* (101) surface of α-cristobalite SiO2 with 4.9 Q³ silanols per nm², reaction Zr-O-H* + TiCl4 → Zr-O-TiCl3* + HCl (next cycle's ligand exchange; following O-H* + ZrCl4 → O-ZrCl3* + HCl and then O-ZrCl3* + H2O → O-ZrCl2(OH)* + HCl and then O-ZrCl2(OH)* + H2O → O-ZrCl(OH)2* + HCl and then O-ZrCl(OH)2* + H2O → O-Zr(OH)3* + HCl; the grafted Zr is bonded to one O and one OH of the surface), computational cell spanning 1.63 nm^2: r2SCAN+rVV10 (remark: not checked against measurements) adsorption energy E_ads of the reactant (negative = exothermic) -1.52 eV, reaction energy at the best site found, after byproduct desorption and relative to the separated reactants -0.48 eV